Simulation summary

Crystal & Space group & System & Theory & Direction-averaged hole mass mh (harmonic mean) [m_e] \\
\hline
HfTi2SiO8 & Pmmm, #47 & under an applied pressure of 5 GPa & DFT-r2SCAN & 2.194 \\
ordered In0.25Al0.75N & Pm, #6 & (001) in-plane biaxial strain of +4.5% & DFT-PBEsol & 2.797 \\